Computed values

Y2Co12P7 (P-6); DFT (r2SCAN); dNN(Co–P): 2.11 Å; dNN(Y–P): 2.81 Å
indium gallium zinc oxide (P2/m, No. 10), substitutional N impurity at the O site next to a substitutional N impurity at the O site (NO–NO), ordered alloy structure; hybrid DFT (HSE06) (remark: N_O–N_O(+4) can rearrange into a lower defect; N_O–N_O(+4) may not be converged; N_O(+5) may not be converged); pairing energy (Fermi energy at the valence band edge, positive = bound): -1.33 eV
Cu2HgSiTeS3 (Cm, No. 8), S-on-Te antisite defect (STe), defect formation energy minimized over growth conditions; r²SCAN with HSE06 band edges (remark: Its formation energy is below zero at every Fermi level, so either the crystal takes up this defect in bulk, or a competing phase that would limit it isn't listed); formation energy with the Fermi level at midgap: -0.16 eV
Hf4ZrN5(310) surface (I4/m, No. 87), outermost layer Hf4ZrN5, subsurface Hf4ZrN5; DFT (r2SCAN); specific surface energy: 1.63 J m⁻²